Q: What does MACE-MPA-0 (machine-learned potential) give for MnOs₄Co₂Pd [I4/mmm] (remark: without LO-TO splitting)?
A: The ω_max(Γ) is 244 cm⁻¹.

Task: estimate the MACE-MPA-0+D3(BJ) (machine-learned potential) result for HgGe₂O₅ [P1̄] (remark: without LO-TO splitting).
Answer: ω_max(Γ) 783 cm⁻¹